two-atom system of uncharged Ga and Re in free space, lowest state identified, spin-unrestricted SCF by scalar-relativistic r2SCAN => 2M_S at R = 0.35 Å 0.00, 2M_S at R = 0.4 Å 0.00, 2M_S at R = 0.45 Å 0.00, 2M_S at R = 0.5 Å 0.00, 2M_S at R = 0.6 Å 0.00, 2M_S at R = 0.7 Å 0.00
two-atom system of uncharged Ti and Ge in free space, lowest state identified, spin-unrestricted SCF by scalar-relativistic r2SCAN => 2M_S at R = 0.7 Å 2, 2M_S at R = 0.8 Å 2, 2M_S at R = 0.9 Å 2, 2M_S at R = 1 Å 2, 2M_S at R = 1.1 Å 2, 2M_S at R = 1.2 Å 2